{"formula": "CMg3Te", "sg": "Pm-3m, No. 221", "xc": "DFT-PBEsol", "remark": "doubtful", "mean high-frequency relative permittivity": 12.16}
{"formula": "Al2NP", "sg": "P3m1, No. 156", "xc": "DFT-PBE", "ρ [g/cm³]": 2.694, "avg. NN distance r_NN [angstrom]": 2.037, "unit-cell parameter a [angstrom]": 3.486, "cell length c [angstrom]": 5.797, "first-shell ⟨d⟩ at the Al site [angstrom]": 2.099}
{"formula": "CdSnO2", "sg": "P4/nmm", "case": "at 6 GPa", "xc": "DFT (r2SCAN)", "mean density of states in a window of roughly ±0.2 eV centred on E_F [states/eV per atom]": 0.168}
{"formula": "wurtzite GaP", "sg": "P63mc", "case": "-0.5% biaxial strain in the (0001) plane", "xc": "TASK", "hole conductivity effective mass (directional harmonic mean) [m₀]": 0.300, "experiment": "unstrained GaP (F-43m): hole mass 0.67 m_e (300 K)"}
{"formula": "HgSSe2Zn2", "sg": "Imm2, No. 44", "xc": "DFT-PBE", "E_form [eV/atom]": -0.52}
{"formula": "beta-silicon carbide", "case": "at p = 4 GPa", "xc": "B3PW91", "theoretical minimum direct band gap [eV]": 6.216, "experiment": "SiC (3C, F-43m) at ambient pressure: smallest direct gap 6.0 eV (298 K)"}
{"formula": "C2Na2Pt", "sg": "P-3m1, No. 164", "xc": "DFT-PBE", "V/N [A^3/atom]": 18.8}
{"formula": "O4SnTe", "sg": "Cmmm, No. 65", "xc": "SevenNet-0 (machine-learned potential)", "K_0 [GPa]": 155}